First-principles data

compound & symmetry & system & functional & remark & result \\
\hline
tetragonal GaIr4La2Si3 & P-4m2 & neutral antisite Ga on the Si sublattice (5-fold site), 30-atom supercell, referenced to the pure elements & r²SCAN & - & formation energy 0.80 eV \\
cubic FNa3Te & Pm-3m & I at the Te position, 1-in-8 replacement & GGA-PBEsol & doubtful & substitution energy 0.87 eV \\